Task: estimate the HSE06-D3(BJ)//r²SCAN+rVV10 result for the reaction H2 → H* + H* (dissociative adsorption) on adsorbate-free amorphous InGaZnO$_4$ (slab area 1.16 nm² per cell) (remark: a product with both H on O may be much lower; one patch of a glass that a learned potential made).
Answer: calculated band gap E$_g$ of the thin slab with its surface states in the product-adsorbed configuration 2.86 eV

Task: estimate the PBEsol result for HfO$_2$ with the monoclinic P21/c structure, Nd acceptors on 18.8% of the cation sublattice, O-site vacancies (4.69%) providing charge compensation (zero external stress, random alloy modelled by one Hf$_{26}$Nd$_6$O$_{61}$ SQS) (remark: not checked against measurements).
Answer: average high-frequency dielectric constant ε$_∞$ 4.81

Task: estimate the r²SCAN + defect scattering theory result for tetragonal Ta$_2$Si in No. 140 (remark: not checked against measurements; this defect holds the excess only above a site fraction of about 4e-07 at 400 °C; spin-orbit coupling would change it).
Answer: Δρ$_0$ per at.% excess Ta, Ta_Si antisite-compensated, dilute limit 59.1 micro-ohm cm

Task: estimate the RPBE//rev-vdW-DF2 result for the reaction Ir(acac)(CO)2(g) + N2H4(g) → Ir(s) + 1/2 C2H4(g) + 2 HCN(g) + 4 CO(g) + 7/2 H2(g) (acac: acetylacetonate) (remark: this method missed its lab check, putting depositions too far uphill).
Answer: reaction energy (electronic) 6.10 eV, reaction free energy ΔG(T = 200 °C, p$_i$ = 1 bar for each gas) -0.54 eV, reaction free energy ΔG(T = 300 °C, p$_i$ = 1 bar for each gas) -1.67 eV and reaction free energy ΔG(T = 400 °C, p$_i$ = 1 bar for each gas) -2.81 eV

Q: What does r²SCAN give for a free-standing 1.58 nm diameter [100] nanowire of PtAl in P213 (66 atoms per repeat, as Al33Pt33)?
A: The average bond length change upon relaxation from the ideal cut is -0.8 % and the maximum transverse internuclear separation d$_{max}$ in the wire is 15.4 Å.

Task: estimate the r²SCAN result for interstitial O at the asymmetric 53° grain boundary (12 -10 -2 3)/(-4 -6 10 13) in hcp Ru (site ranked 118 of 161 by stability with a machine-learned interatomic potential (1 = most stable), 0.77 solute atoms/nm²).
Answer: shortest O–Ru interatomic distance 1.95 Å, Bader charge of the O solute -1.00 e and O solute Voronoi volume 9.6 Å3

Q: What does rev-vdW-DF2 give for the reaction Ni(acac)2* → Ni(CH3C(O)CHC(CH2)O)(acac)* + H* on Si-terminated NiSi2(111) (acac: acetylacetonate) (remark: this method puts whole depositions too far uphill)?
A: The reaction energy at infinite separation of the adsorbed species is -1.04 eV.

Q: What does r²SCAN give for near-interfacial oxygen vacancy in the Al$_2$O$_3$/GaN(0001) system (3.8 Å into amorphous Al$_2$O$_3$ from interface 2 (N face, (000$\bar{1}$), of GaN), site bonded to 4 Al, E$_F$ at the GaN VBM, relative to O$_2$ molecules) (remark: one site in one model; not converged with the cell's size; a lower structure may be missing; not checked against measurements)?
A: The E$_f$ (q = +2) is 1.34 eV.

Task: estimate the CCSD(T)//PBE0-D3(BJ) result for the gas-phase reaction SiCl3(OiPr) → SiHCl3 + Me2CO (remark: not checked against measurements).
Answer: reaction enthalpy at 298 K 167.8 kJ mol⁻¹

Q: What does HSE06 give for aluminum replacing titanium (AlTi) in rutile TiO$_2$ in No. 136 (charge 0, spin 1/2, about C1 symmetry, nucleus: O with 1 Al at 1.95 Å and 2 Ti at 2.16 to 2.17 Å, with the most spin)?
A: The integrated p spin density inside the atomic PAW sphere is 0.705 electrons.

Q: What does r²SCAN+rVV10//rev-vdW-DF2 give for the surface dissociation step CH$_3$I* + * → CH$_3$* + I* on Co/Si-terminated CoSi(100) (remark: not checked against measurements; the slab's lower magnetic state isn't used)?
A: The reaction energy at infinite separation of the adsorbed species is -1.21 eV.

Task: estimate the rev-vdW-DF2 on r²SCAN+rVV10 geometries result for one In atom on free-standing graphene with a divacancy whose 4 rim atoms are each terminated by one H (remark: the same calculation in r2SCAN+rVV10 missed its lab check).
Answer: binding energy at the most stable site, relative to the free atom (positive = bound) 1.03 eV, E$_{TS}$ − E$_{free}$ atom for penetration through the sheet 2.39 eV, ΔE$_{min}$ (ref. adatom on pristine sheet) -0.09 eV and E$_{TS}$ for penetration vs. adatom on the pristine sheet 3.33 eV

Task: estimate the r²SCAN result for Y-doped wurtzite GaN with Y on 41.7% of cation sites (zero pressure, single Ga$_{28}$Y$_{20}$N$_{48}$ SQS realization, uniform (no nucleation or domain walls) switching through the layered hexagonal structure).
Answer: P$_{sp}$ (half the switching charge along c) 99.7 μC/cm2

Task: estimate the ωB97M(2)//PBE0-D3(BJ) result for the gas-phase reaction HfBr4 + H2S → HfBr3(SH) + HBr (remark: not checked against measurements).
Answer: reaction enthalpy at 298 K 67.5 kJ mol⁻¹

Task: estimate the r²SCAN result for an O atom (bonded to 2 In and 1 Ga; 3.37 Å from the defect) at an O vacancy (charge 0; the missing O was bonded to 1 In and 2 Ga; nearest metals In at 1.6 Å, Ga at 1.7 Å, Ga at 2.1 Å, Ga at 3.5 Å and Ga at 3.7 Å) in amorphous In-Ga-Zn oxide (In:Ga:Zn = 1:2:1) (remark: not checked against measurements; a learned potential made the glass; with the core hole its sign may differ).
Answer: initial-state O 1s core-level shift (CLS) from the mean O binding energy in the defect-free film -0.70 eV and defect-induced initial-state shift in the O 1s binding energy of the same atom -0.05 eV

Q: What does r²SCAN+rVV10 give for SiMe3(NEt2) adsorbed on hydroxylated α-Al2O3(0001), with 15.3 bridging OH per nm² (coverage 0.73 × 10¹⁴ cm⁻², molecular state)?
A: The adsorbate net charge from Bader analysis is 0.01 e and the shift in the local vacuum level above the surface upon adsorption is -0.05 eV.

Q: What does DD-RSH-CAM give for interstitial Cl in 1T-HfS2 in P-3m1 (remark: the guest may have taken a host atom's site)?
A: The nearest-neighbour Cl–Hf distance, charge state +1 is 2.61 Å.

Task: estimate the r²SCAN result for substitutional Au on the Ru site in amorphous Ru$_{37}$Ta$_{37}$N$_{26}$ (mean across local environments, one per site) (remark: a learned potential made the glass).
Answer: net atomic charge of Au from Bader analysis -0.89 e, atoms-in-molecules (AIM) volume of Au 19.2 Å3, μ(Au) 0.0 μB and minimum interatomic distance to Au 2.63 Å

Q: What does r²SCAN+rVV10 give for the reaction B(CH3)3(g) → B(CH3)2* + CH3* (dissociative adsorption) at two bonded surface atoms (bare Si and bare Si) on Si(110) surface with all other surface sites capped by H (periodic surface cell, 1.25 nm²)?
A: The ΔZPE‡ (transition state minus adsorbed state) is -0.04 eV, the ΔZPE of the transition state relative to the separated reactants is -0.04 eV, the ΔE$_{ZPE}$ of adsorption, prior to reaction is 0.00 eV and the zero-point energy correction to the reaction energy from the separated reactants to the product is 0.02 eV.

Q: What does r²SCAN+rVV10 give for the reaction O-H* + Hf(MeCp)2Me(OMe) → O-Hf(MeCp)2Me* + MeOH (Hf(MeCp)2Me(OMe) = methoxo(methyl)bis(methylcyclopentadienyl)hafnium) on methylated amorphous SiO$_2$ with 2.8 Si-CH$_3$/nm² and 1.4 OH/nm² (model of SiOCH) (simulation cell cross-section 1.45 nm²) (remark: one patch of a glass that a learned potential made; the slab may have a lower form)?
A: The H–O separation at the saddle point for the bond that forms is 1.13 Å, the Hf–O separation at the saddle point for the bond that forms is 2.64 Å, the O–H separation at the saddle point for the bond that breaks is 1.26 Å, the Hf–O separation at the saddle point for the bond that breaks is 2.14 Å, the lower limit of the transition-state imaginary frequency is 180 1/cm and the ZPE(TS) − ZPE(separated reactants) is 0.02 eV.

Q: What does RPBE//r²SCAN+rVV10 give for the etch reaction InF3(s) + 3 HBr(g) → InBr3(g) + 3 HF(g) of bulk crystalline InF$_3$ in R-3c (remark: only r2SCAN+rVV10 has a lab check's verdict)?
A: The overall reaction energy per atom removed is -0.37 eV.

Task: estimate the PBEsol on HSE06 geometries result for copper replacing hafnium (CuHf) in monoclinic HfO$_2$ (charge +1, spin 1, about C1 symmetry, nucleus: Hf with 7 O at 2.06 to 2.17 Å, 4.44 Å from the atom with the most spin) (remark: a lower, rearranged state exists; the ground state is unsure).
Answer: integrated spin magnetization in the atom's Voronoi volume -0.014 electrons

Q: What does r²SCAN+rVV10 give for single Au atom on S-deficient freestanding monolayer 1T-TiS$_2$, one S atom removed from the top surface (as adsorbed, bottom-side approach)?
A: The net atomic charge of Au from Bader analysis is 0.27 e, the Hirshfeld spin moment of Au is 0.01 μB, the M$_{tot}$ is 3 μB, the minimum Au–S distance is 2.35 Å and the minimum Au–Ti distance is 2.79 Å.

Q: What does r²SCAN+rVV10 give for the reaction H2O(g) → O(surface) + H2(g) on Si$_{0.5}$Ge$_{0.5}$(100)-(2×1) precovered with 1 ML H (one per dimer atom), after adsorptive uptake of 19.6 O/nm² (1.23 nm^2 surface supercell) (remark: this method missed its lab check on metals; a rebuilt layer, which a real surface needn't reach; one random arrangement of the alloy)?
A: The integral reaction energy at this coverage, averaged from zero coverage is -1.30 eV.